First-principles data

Task: estimate the PBEsol result for hexagonal CaPtSi₂ in P6₃/mmc.
Answer: E_form -0.78 eV per atom

Task: estimate the PBEsol result for triclinic MgZn₄Te₂Se₃ in P1.
Answer: E_form -0.64 eV per atom

Q: What does r2SCAN give for trigonal Ga₂InN₂As in P3m1?
A: The E_form is -0.14 eV per atom.

Task: estimate the vdW-DF3-opt1 result for rhombohedral Si₃Te₄ in R3̄m.
Answer: E_form 0.06 eV per atom

Task: estimate the PBEsol+D3 result for trigonal In₃As₂ in P3̄m1 (remark: doubtful: it includes the strain energy of another functional's geometry).
Answer: E_form 0.01 eV per atom

Q: What does LDA give for tetragonal potassium tellurate(VI) in I4/mmm (remark: doubtful: it includes the strain energy of another functional's geometry)?
A: The E_form is -1.75 eV per atom.

Task: estimate the LDA result for rhombohedral ordered In₀.₂Ga₀.₈As in R3m (remark: doubtful: it includes the strain energy of another functional's geometry).
Answer: E_form -0.27 eV per atom

Task: estimate the TM result for monoclinic Rh₃PtGa₂ in P2/m (remark: doubtful: it includes the strain energy of another functional's geometry).
Answer: E_form -0.53 eV per atom